InB₃N₄ (space group #215), ε_biax = +2% in the (111) plane by r²SCAN => calculated E_g^dir 3.693 eV
GaVO4 (space group F-43m) by r2SCANh+SOC => calculated E_g^dir 5.087 eV
BaNiF₆ (space group #166), +1% [11̄00] uniaxial strain by WC => calculated E_g^dir 1.466 eV
SrZn₂F₆ (space group #12), ε_biax = -2.4% in the (001) plane by DD-r2SCANH => calculated E_g^dir 11.07 eV